r2SCAN meta-GGA run on antiperovskite AlTi3C, Mg_Al, 1 in every 8 substituted finished: density of states N(E) averaged over approximately E_F ± 0.4 eV = 0.616 states/eV per atom
r2SCAN meta-GGA run on CoSr3C3N3 (space group P63/m, No. 176), (0001) facet, 10.7 Å thick layer finished: E_vac − E_CBM = 1.63 eV
r2SCAN meta-GGA run on Ni4YLa3O10 (space group Pm, No. 6) finished: compression modulus = 145 GPa
DFT-LDA run on TlKSe2 (space group I4/mcm, No. 140), (101) facet, 13.2 Å thick layer finished: calculated bandgap energy = 1.18 eV
HSE06 hybrid DFT run on SnAuLaCa (space group F-43m, No. 216), neutral Ca_Sn, 32-atom cell, μ_i = μ_i(pure element) (remark: doubtful: it includes the strain energy of another functional's geometry) finished: ΔE_f = 2.00 eV
PET-MAD-S 1.6 (machine-learned potential) run on Ti2HfSiC4 (space group P3m1, No. 156), (11-20) facet, 6.7 Å thick layer finished: γ_surf = 1.97 J/m2
GW (G0W0 from r2SCAN) run on SnMgK2Te4 (space group I-42m, No. 121), (100) facet, 8.6 Å thick layer finished: calculated bandgap energy = 3.61 eV
r2SCAN meta-GGA run on Cd3ZnSe2Te2 (space group Amm2), As substituting for Te, 1 in 8 finished: unit-cell parameter a = 4.326 Å, b-axis lattice constant = 8.813 Å, unit-cell edge length c = 12.51 Å, avg. dopant–NN distance (4 neighbors) = 2.551 Å, change in cell volume per atom = -1.573 %